DFT results

cubic Al1 Co1 Mn1 Ta1 (F-43m, cubic), +1.5% uniaxial strain along [110] by MACE-MPA-0 (machine-learned potential) => E_strained − E_unstrained 2.464 meV atom⁻¹, uniaxial stress (tension positive) 4.021 GPa
monoclinic Ge8 S1 Se7 (Pm, monoclinic), +1.2% uniaxial strain along [010] by rev-vdW-DF2 => cell volume per atom 23 Å3/atom